Simulation summary

Ag$_{3}$Cu$_{5}$ [Cmmm] | DFT-r2SCAN | average volume per atom 14 A^3/atom
ordered GeS$_{0.2}$Se$_{0.4}$Te$_{0.4}$ [R3m], +2% (0001) biaxial strain, out-of-plane dimension fixed | DFT-HSE06 | theoretical energy band gap 0.7 eV
TiNbC$_{2}$ [R$\bar{3}$m] | DFT-r2SCAN | in-plane ρ$_{0}$ × λ (⊥ c) 9.856 10⁻¹⁶ Ω m² | ρ$_{0λ}$ along c 9.635 10⁻¹⁶ Ω m²
Ga$_{2}$AlBAs$_{4}$ [P$\bar{4}$2m] | DFT-PBEsol | single-crystal elastic constant C13 57.57 GPa | single-crystal elastic constant C33 123.9 GPa | single-crystal elastic constant C44 63.47 GPa | Hill-averaged Poisson ratio 0.243 | empirically estimated Vickers hardness 7.682 GPa | polycrystalline longitudinal elastic wave velocity v$_{l}$ 5.534 km s⁻¹
Ir$_{2}$In$_{2}$Al [C2/m] | DFT (LDA) | D(E) averaged from about 0.4 eV below to about 0.4 eV above E$_{F}$ 0.335 states/eV per atom
CoSn$_{2}$I$_{6}$ [C2/m], cell parameters taken from CoPb$_{2}$I$_{6}$ | r2SCAN+rVV10 | theoretical energy band gap 0.5 eV
In2AlGaS2TeSe [Pm] | DFT-PBEsol | average electron effective mass 0.31 m_0
RhIn2 [Cmc21], +3% uniaxial strain along [001] | DFT-PBEsol | lowest optical phonon frequency at Γ (imaginary shown as negative) 28.52 cm^-1